Mn2Pd9Ag (P4/mmm), V_Mn⁰, relative to the pure elements, supercell of 48 atoms by SevenNet-0 (machine-learned potential) => formation energy 1.9 eV
ordered In0.3Ga0.5Al0.2P0.6As0.4 (C2) by M06-2X => computed band gap 4.1 eV
TiBi (P213) by PBEsol+DMFT => largest lasting moment of a d shell in the paramagnet 0.181 μB, largest instantaneous moment of a d shell 1.710 μB, mass enhancement of the quasiparticles 1.249
Cu2ZnSnO4 (C2/m), V_Zn⁰, 32-atom supercell by r²SCAN => computed gap between filled and empty levels 0.000 eV
IrSnSe (P21/c), (100) face, slab thickness = 11.8 Å by PBEsol => surface energy 1.2 J/m²
B2 RuSi, Sc_Ru, substitution level 1/16 by r²SCAN => substitution energy 2.3 eV
ordered InSe0.5S0.5 (Imm2), 2D form, layer number N = 1 by r2SCAN+D3(BJ) => computed band gap 2.2 eV
CrGaSe3 (P21/m), 2D form, 2L by HISS => electron affinity 4.5 eV